[HSE06] FeAlO₃ (R-3, no. 148), temperature: 300: Γ_4ph/Γ_total of heat-carrying modes (300 K, BTE, HSE06) = 3.7 %, phonon MFP at 50% of cumulative κ_L at room temperature from the HSE06 Boltzmann transport equation = 53.8 nm
[HSE06] Cu2HgGeTe3S (Cm), temperature: 300: Γ_4ph/Γ_total of heat-carrying modes (300 K, BTE, HSE06) = 21.0 %, phonon MFP at 50% of cumulative κ_L at room temperature from the HSE06 Boltzmann transport equation = 67.2 nm
[HSE06] zinc blende mercuric telluride, temperature: 300: Γ_4ph/Γ_total of heat-carrying modes (300 K, BTE, HSE06) = 60.5 %, phonon MFP at 50% of cumulative κ_L at room temperature from the HSE06 Boltzmann transport equation = 138.1 nm
[HSE06] Y2CTe (R-3m), temperature: 300: Γ_4ph/Γ_total of heat-carrying modes (300 K, BTE, HSE06) = 7.2 %, phonon MFP at 50% of cumulative κ_L at room temperature from the HSE06 Boltzmann transport equation = 15.5 nm
[HSE06] Hf₂MoO₆ (P-1, no. 2), temperature: 300: Γ_4ph/Γ_total of heat-carrying modes (300 K, BTE, HSE06) = 2.4 %, phonon MFP at 50% of cumulative κ_L at room temperature from the HSE06 Boltzmann transport equation = 69.9 nm
[HSE06] NiFe2O4 (P4122), temperature: 300: Γ_4ph/Γ_total of heat-carrying modes (300 K, BTE, HSE06) = 3.7 %, phonon MFP at 50% of cumulative κ_L at room temperature from the HSE06 Boltzmann transport equation = 220.8 nm
[HSE06] HgZnSn₂As₄ (I-4, no. 82), temperature: 300: Γ_4ph/Γ_total of heat-carrying modes (300 K, BTE, HSE06) = 21.0 %, phonon MFP at 50% of cumulative κ_L at room temperature from the HSE06 Boltzmann transport equation = 186.1 nm
[HSE06] Hf₂AgN (P6₃/mmc, no. 194), temperature: 300: Γ_4ph/Γ_total of heat-carrying modes (300 K, BTE, HSE06) = 11.2 %, phonon MFP at 50% of cumulative κ_L at room temperature from the HSE06 Boltzmann transport equation = 22.3 nm
[HSE06] ScTeS (Cmcm, no. 63), temperature: 300: Γ_4ph/Γ_total of heat-carrying modes (300 K, BTE, HSE06) = 9.0 %, phonon MFP at 50% of cumulative κ_L at room temperature from the HSE06 Boltzmann transport equation = 27.0 nm
[HSE06] ScV₂O₆ (Cm, no. 8), temperature: 300: Γ_4ph/Γ_total of heat-carrying modes (300 K, BTE, HSE06) = 16.0 %, phonon MFP at 50% of cumulative κ_L at room temperature from the HSE06 Boltzmann transport equation = 5.4 nm
[HSE06] BaSrCoN₂ (C2/m, no. 12), temperature: 300: Γ_4ph/Γ_total of heat-carrying modes (300 K, BTE, HSE06) = 6.8 %, phonon MFP at 50% of cumulative κ_L at room temperature from the HSE06 Boltzmann transport equation = 28.2 nm
[HSE06] Fe₃Si₂O₈ (P2₁/c, no. 14), temperature: 300: Γ_4ph/Γ_total of heat-carrying modes (300 K, BTE, HSE06) = 4.8 %, phonon MFP at 50% of cumulative κ_L at room temperature from the HSE06 Boltzmann transport equation = 35.3 nm
[HSE06] CuGeAsTe (Pmn21), temperature: 300: Γ_4ph/Γ_total of heat-carrying modes (300 K, BTE, HSE06) = 12.2 %, phonon MFP at 50% of cumulative κ_L at room temperature from the HSE06 Boltzmann transport equation = 100.4 nm
[HSE06] MgHg4Te5 (I-4m2), temperature: 300: Γ_4ph/Γ_total of heat-carrying modes (300 K, BTE, HSE06) = 36.4 %, phonon MFP at 50% of cumulative κ_L at room temperature from the HSE06 Boltzmann transport equation = 46.2 nm
[HSE06] β-aluminium titanate (Cmcm, no. 63), temperature: 300: Γ_4ph/Γ_total of heat-carrying modes (300 K, BTE, HSE06) = 9.8 %, phonon MFP at 50% of cumulative κ_L at room temperature from the HSE06 Boltzmann transport equation = 103.7 nm
[HSE06] HfV₂O₆ (Pbcn, no. 60), temperature: 300: Γ_4ph/Γ_total of heat-carrying modes (300 K, BTE, HSE06) = 4.4 %, phonon MFP at 50% of cumulative κ_L at room temperature from the HSE06 Boltzmann transport equation = 12.7 nm
[HSE06] Cu₃MgFe₂O₈ (C2/m, no. 12), temperature: 300: Γ_4ph/Γ_total of heat-carrying modes (300 K, BTE, HSE06) = 3.4 %, phonon MFP at 50% of cumulative κ_L at room temperature from the HSE06 Boltzmann transport equation = 115.8 nm
[HSE06+D3] BaSn₂P₂ (R-3m, no. 166), temperature: 300: Γ_4ph/Γ_total of heat-carrying modes (300 K, BTE, HSE06) = 18.5 %, phonon MFP at 50% of cumulative κ_L at room temperature from the HSE06 Boltzmann transport equation = 38.1 nm
[HSE06] Li₃FeV₄O₁₂ (P1, no. 1), temperature: 300: Γ_4ph/Γ_total of heat-carrying modes (300 K, BTE, HSE06) = 16.1 %, phonon MFP at 50% of cumulative κ_L at room temperature from the HSE06 Boltzmann transport equation = 16.9 nm
[HSE06] GeV₂O₆ (P-1, no. 2), temperature: 300: Γ_4ph/Γ_total of heat-carrying modes (300 K, BTE, HSE06) = 5.0 %, phonon MFP at 50% of cumulative κ_L at room temperature from the HSE06 Boltzmann transport equation = 33.2 nm
[HSE06] Ca₂V₃O₈ (C2/m, no. 12), temperature: 300: Γ_4ph/Γ_total of heat-carrying modes (300 K, BTE, HSE06) = 5.6 %, phonon MFP at 50% of cumulative κ_L at room temperature from the HSE06 Boltzmann transport equation = 26.7 nm
[HSE06] In2SnTe (I-42d), temperature: 300: Γ_4ph/Γ_total of heat-carrying modes (300 K, BTE, HSE06) = 17.4 %, phonon MFP at 50% of cumulative κ_L at room temperature from the HSE06 Boltzmann transport equation = 79.3 nm
[HSE06] hübnerite (manganese(II) tungstate), temperature: 300: Γ_4ph/Γ_total of heat-carrying modes (300 K, BTE, HSE06) = 6.5 %, phonon MFP at 50% of cumulative κ_L at room temperature from the HSE06 Boltzmann transport equation = 13.0 nm
[HSE06] MgNi₄O₈ (R-3m, no. 166), temperature: 300: Γ_4ph/Γ_total of heat-carrying modes (300 K, BTE, HSE06) = 2.8 %, phonon MFP at 50% of cumulative κ_L at room temperature from the HSE06 Boltzmann transport equation = 74.1 nm
[HSE06] Sc₆IrO₁₂ (R-3, no. 148), temperature: 300: Γ_4ph/Γ_total of heat-carrying modes (300 K, BTE, HSE06) = 14.5 %, phonon MFP at 50% of cumulative κ_L at room temperature from the HSE06 Boltzmann transport equation = 50.4 nm
[HSE06] GeMoO₄ (C2/m, no. 12), temperature: 300: Γ_4ph/Γ_total of heat-carrying modes (300 K, BTE, HSE06) = 2.2 %, phonon MFP at 50% of cumulative κ_L at room temperature from the HSE06 Boltzmann transport equation = 53.3 nm
[HSE06+D3] alpha-SnO (P4/nmm), temperature: 300: Γ_4ph/Γ_total of heat-carrying modes (300 K, BTE, HSE06) = 4.9 %, phonon MFP at 50% of cumulative κ_L at room temperature from the HSE06 Boltzmann transport equation = 28.6 nm
[HSE06] NaCa₃RuO₆ (R-3c, no. 167), temperature: 300: Γ_4ph/Γ_total of heat-carrying modes (300 K, BTE, HSE06) = 8.0 %, phonon MFP at 50% of cumulative κ_L at room temperature from the HSE06 Boltzmann transport equation = 21.4 nm
[HSE06] nickel(II) sulfate (Cmcm, no. 63), temperature: 300: Γ_4ph/Γ_total of heat-carrying modes (300 K, BTE, HSE06) = 9.0 %, phonon MFP at 50% of cumulative κ_L at room temperature from the HSE06 Boltzmann transport equation = 20.3 nm
[HSE06] Y2SiS (I41/amd), temperature: 300: Γ_4ph/Γ_total of heat-carrying modes (300 K, BTE, HSE06) = 5.7 %, phonon MFP at 50% of cumulative κ_L at room temperature from the HSE06 Boltzmann transport equation = 48.9 nm
[HSE06] Ti2VO4 (C2/m), temperature: 300: Γ_4ph/Γ_total of heat-carrying modes (300 K, BTE, HSE06) = 3.3 %, phonon MFP at 50% of cumulative κ_L at room temperature from the HSE06 Boltzmann transport equation = 40.7 nm
[HSE06] AlV₂O₆ (P2₁, no. 4), temperature: 300: Γ_4ph/Γ_total of heat-carrying modes (300 K, BTE, HSE06) = 5.0 %, phonon MFP at 50% of cumulative κ_L at room temperature from the HSE06 Boltzmann transport equation = 24.2 nm